Calculated properties

With r²SCAN+rVV10, we obtain for initially clean Cu(110) after adsorption of 8.4 S atoms per nm² (A = 0.72 nm² per surface cell) (remark: a rebuilt layer, which a real surface needn't reach; from a provisional projection) a pre-modification mean ICOHP of the Cu-Cu back bonds that survive, at surface Cu that becomes bonded to 1 added S of -0.86 eV and a mean ICOHP of remaining copper–copper back bonds after the modification at surface Cu attached to 1 added S of -0.79 eV.